Computed values

According to r²SCAN+rVV10 and r²SCAN, Cd2ZnSe3 (No. 44) has an electron Fröhlich coupling constant of 0.370, an electron polaron binding energy Ep of 10 meV, a polaron mass for electrons of 0.11 mₑ, a hole Fröhlich coupling constant of 0.824, a polaronic binding energy of a hole of 22 meV and a ⟨ħω_LO⟩ of 27 meV.
At the DFT-r2SCAN level, LiAl(CN2)2 (Pbcn) shows an electron Fröhlich coupling constant of 2.71, an electron polaron binding energy Ep of 212 meV and a ⟨ħω_LO⟩ of 78 meV.